With DFT (r2SCAN), we obtain for an O atom (bonded to 2 Ga and 1 Zn; 2.75 Å from the defect) at interstitial H (charge -1; as a hydroxyl; nearest metals Ga at 2.5 Å, Ga at 2.5 Å, Zn at 2.6 Å, Zn at 3.0 Å and In at 3.3 Å) in amorphous InGaZnO₄ (remark: not checked against measurements; a learned potential made the glass; it may ionize in a larger cell; metals trap two of the electrons, and in HSE06 such forms are almost never as stable as charge +1; includes a lasting rearrangement of the glass; without the cell's charged background, about 0.2 eV higher per unit of positive charge; with the core hole its sign may differ) an O 1s XPS binding energy shift (initial-state approximation) referenced to the mean of all O sites in the defect-free film of 0.25 eV and an initial-state oxygen 1s core-electron binding energy minus that of the same atom without the defect of -0.15 eV.

With DFT (r2SCAN), we obtain for an O atom (bonded to 4 Ga; to 3 Ga without the defect; 3.07 Å from the defect) at an O vacancy holding one H (charge -1; as H on metal; the missing O was bonded to 3 Ga; nearest metals Ga at 1.1 Å, Ga at 1.6 Å, Ga at 2.5 Å, Ga at 3.1 Å and Ga at 3.4 Å) in amorphous Ga2O3 (remark: not checked against measurements; a learned potential made the glass; metals trap two of the electrons, and in HSE06 such forms are almost never as stable as charge +1; without the cell's charged background, about 0.2 eV higher per unit of positive charge; with the core hole its sign may differ) an O 1s XPS binding energy shift (initial-state approximation) referenced to the mean of all O sites in the defect-free film of 0.57 eV and an initial-state oxygen 1s core-electron binding energy minus that of the same atom without the defect of 0.48 eV.

Calculations on an O atom (bonded to 3 Ga and 1 Zn; 4.00 Å from the defect) at interstitial H (charge -1; as a hydroxyl; nearest metals Zn at 2.7 Å, Ga at 2.7 Å, Zn at 2.7 Å, In at 2.8 Å and In at 3.0 Å) in amorphous indium gallium zinc oxide with an atomic ratio of In:Ga:Zn = 4:2:3 with DFT (r2SCAN) (remark: not checked against measurements; a learned potential made the glass; metals trap two of the electrons, and in HSE06 such forms are almost never as stable as charge +1; includes a lasting rearrangement of the glass; without the cell's charged background, about 0.2 eV higher per unit of positive charge; with the core hole its sign may differ) yield an O 1s XPS binding energy shift (initial-state approximation) referenced to the mean of all O sites in the defect-free film of 0.33 eV and an initial-state oxygen 1s core-electron binding energy minus that of the same atom without the defect of 0.11 eV.

Calculations on an O atom (bonded to 1 In, 1 Ga and 1 Zn; 2.82 Å from the defect) at an O vacancy holding one H (charge -1; as H on metal; the missing O was bonded to 3 In; nearest metals In at 2.1 Å, In at 2.1 Å, In at 2.2 Å, Ga at 3.3 Å and In at 3.3 Å) in amorphous In-Ga-Zn oxide (In:Ga:Zn = 2:1:2) with DFT (r2SCAN) (remark: not checked against measurements; a learned potential made the glass; metals trap two of the electrons, and in HSE06 such forms are almost never as stable as charge +1; without the cell's charged background, about 0.2 eV higher per unit of positive charge; with the core hole its sign may differ) yield an O 1s XPS binding energy shift (initial-state approximation) referenced to the mean of all O sites in the defect-free film of -0.07 eV and an initial-state oxygen 1s core-electron binding energy minus that of the same atom without the defect of -0.48 eV.

Calculations on an O atom (bonded to 1 In and 2 Zn; 2.69 Å from the defect) at interstitial H (charge -1; as a hydroxyl; nearest metals Zn at 2.3 Å, Zn at 2.6 Å, Zn at 2.6 Å, Zn at 2.6 Å and Zn at 2.7 Å) in amorphous In-Zn oxide (In:Zn = 1:2) with DFT (r2SCAN) (remark: not checked against measurements; a learned potential made the glass; it may ionize in a larger cell; metals trap two of the electrons, and in HSE06 such forms are almost never as stable as charge +1; without the cell's charged background, about 0.2 eV higher per unit of positive charge; with the core hole its sign may differ) yield an O 1s XPS binding energy shift (initial-state approximation) referenced to the mean of all O sites in the defect-free film of -0.39 eV and an initial-state oxygen 1s core-electron binding energy minus that of the same atom without the defect of 0.00 eV.

With DFT (r2SCAN), we obtain for an O atom (bonded to 2 Ga and 2 Zn; 3.67 Å from the defect) at interstitial H (charge -1; as a hydroxyl; nearest metals Ga at 2.4 Å, Ga at 2.6 Å, Ga at 2.6 Å, Ga at 2.8 Å and Zn at 2.8 Å) in amorphous gallium-zinc oxide (5:1 Ga:Zn) (remark: not checked against measurements; a learned potential made the glass; it may ionize in a larger cell; metals trap two of the electrons, and in HSE06 such forms are almost never as stable as charge +1; includes a lasting rearrangement of the glass; without the cell's charged background, about 0.2 eV higher per unit of positive charge; with the core hole its sign may differ) an O 1s XPS binding energy shift (initial-state approximation) referenced to the mean of all O sites in the defect-free film of 0.64 eV and an initial-state oxygen 1s core-electron binding energy minus that of the same atom without the defect of 0.27 eV.

With DFT (r2SCAN), we obtain for an O atom (bonded to 1 Ga and 3 Zn; 3.10 Å from the defect) at an O vacancy holding two H (charge 0; as two H on metals; the missing O was bonded to 1 Ga and 3 Zn; nearest metals Zn at 2.0 Å, Zn at 2.1 Å, Ga at 2.6 Å, Zn at 2.8 Å and Zn at 3.3 Å) in amorphous indium gallium zinc oxide with an atomic ratio of In:Ga:Zn = 1:3:6 (remark: not checked against measurements; a learned potential made the glass; with the core hole its sign may differ) an O 1s XPS binding energy shift (initial-state approximation) referenced to the mean of all O sites in the defect-free film of 0.16 eV and an initial-state oxygen 1s core-electron binding energy minus that of the same atom without the defect of 0.08 eV.

Calculations on an O atom (bonded to 2 In, 1 Ga and 1 Zn; 2.47 Å from the defect) at interstitial H (charge -1; as a hydroxyl; nearest metals Ga at 2.4 Å, In at 2.5 Å, In at 2.6 Å, Zn at 2.7 Å and In at 3.0 Å) in amorphous indium gallium zinc oxide with an atomic ratio of In:Ga:Zn = 2:1:1 with DFT (r2SCAN) (remark: not checked against measurements; a learned potential made the glass; it may ionize in a larger cell; metals trap two of the electrons, and in HSE06 such forms are almost never as stable as charge +1; without the cell's charged background, about 0.2 eV higher per unit of positive charge; with the core hole its sign may differ) yield an O 1s XPS binding energy shift (initial-state approximation) referenced to the mean of all O sites in the defect-free film of -0.23 eV and an initial-state oxygen 1s core-electron binding energy minus that of the same atom without the defect of -0.25 eV.

With DFT (r2SCAN), we obtain for an O atom (bonded to 1 In and 3 Ga; to 3 Ga without the defect; 2.40 Å from the defect) at an O vacancy holding two H (charge +2; as one H on metal and a hydroxyl; the missing O was bonded to 2 In and 1 Ga; nearest metals Ga at 1.9 Å, In at 2.1 Å, In at 2.2 Å, Ga at 3.2 Å and Ga at 3.2 Å) in amorphous indium gallium zinc oxide with an atomic ratio of In:Ga:Zn = 1:3:2 (remark: not checked against measurements; a learned potential made the glass; without the cell's charged background, about 0.2 eV higher per unit of positive charge; with the core hole its sign may differ) an O 1s XPS binding energy shift (initial-state approximation) referenced to the mean of all O sites in the defect-free film of 0.74 eV and an initial-state oxygen 1s core-electron binding energy minus that of the same atom without the defect of 0.64 eV.

Calculations on an O atom (bonded to 2 In and 1 Ga; 3.92 Å from the defect) at interstitial H (charge -1; as a hydroxyl; nearest metals In at 2.6 Å, In at 2.7 Å, In at 3.0 Å, In at 3.0 Å and In at 3.1 Å) in amorphous indium gallium zinc oxide with an atomic ratio of In:Ga:Zn = 3:1:2 with DFT (r2SCAN) (remark: not checked against measurements; a learned potential made the glass; the structure isn't a minimum in HSE06; it may ionize in a larger cell; metals trap two of the electrons, and in HSE06 such forms are almost never as stable as charge +1; includes a lasting rearrangement of the glass; without the cell's charged background, about 0.2 eV higher per unit of positive charge; with the core hole its sign may differ) yield an O 1s XPS binding energy shift (initial-state approximation) referenced to the mean of all O sites in the defect-free film of -0.11 eV and an initial-state oxygen 1s core-electron binding energy minus that of the same atom without the defect of -0.24 eV.

With DFT (r2SCAN), we obtain for an O atom (bonded to 2 In and 2 Zn; 3.91 Å from the defect) at an O vacancy holding two H (charge 0; as two H on metals; the missing O was bonded to 1 In, 1 Ga and 2 Zn; nearest metals In at 1.9 Å, Zn at 2.4 Å, Zn at 2.4 Å, Ga at 2.7 Å and Zn at 3.4 Å) in amorphous In-Ga-Zn oxide (In:Ga:Zn = 1:1:2) (remark: not checked against measurements; a learned potential made the glass; includes a lasting rearrangement of the glass; with the core hole its sign may differ) an O 1s XPS binding energy shift (initial-state approximation) referenced to the mean of all O sites in the defect-free film of 0.10 eV and an initial-state oxygen 1s core-electron binding energy minus that of the same atom without the defect of 0.06 eV.

Calculations on an O atom (bonded to 1 In and 3 Zn; 3.10 Å from the defect) at an O vacancy holding one H (charge +1; as H on metal; the missing O was bonded to 1 In and 3 Zn; nearest metals Zn at 1.9 Å, Zn at 2.0 Å, Zn at 2.2 Å, In at 2.4 Å and Zn at 3.0 Å) in amorphous indium-zinc oxide (1:1 In:Zn) with DFT (r2SCAN) (remark: not checked against measurements; a learned potential made the glass; without the cell's charged background, about 0.2 eV higher per unit of positive charge; with the core hole its sign may differ) yield an O 1s XPS binding energy shift (initial-state approximation) referenced to the mean of all O sites in the defect-free film of -0.04 eV and an initial-state oxygen 1s core-electron binding energy minus that of the same atom without the defect of 0.12 eV.

Calculations on an O atom (bonded to 3 In; 2.72 Å from the defect) at an O vacancy (charge +2; the missing O was bonded to 3 In; nearest metals In at 2.2 Å, In at 2.3 Å, In at 2.3 Å, In at 3.6 Å and In at 3.6 Å) in amorphous indium-gallium oxide (3:1 In:Ga) with DFT (r2SCAN) (remark: not checked against measurements; a learned potential made the glass; without the cell's charged background, about 0.2 eV higher per unit of positive charge; with the core hole its sign may differ) yield an O 1s XPS binding energy shift (initial-state approximation) referenced to the mean of all O sites in the defect-free film of 0.03 eV and an initial-state oxygen 1s core-electron binding energy minus that of the same atom without the defect of 0.07 eV.